Calculated properties

[r2SCAN+rVV10] clean Ge(100)-p(2×2) surface with asymmetric dimers, surface Ge atom (bonded to 3 Ge, and to F of the adsorbate; 0.6 Å below the adsorbate-free surface's top heavy atom) beside reacted SF4 (split into F2S (on Ge) and 2 × F (on Ge)), adsorbed at an areal density of 0.78/nm² (remark: other products may be lower): shortest bond length Ge-Ge = 2.46 Å, longest bond length Ge-Ge = 2.56 Å, bond length Ge-F (to the adsorbate) = 1.76 Å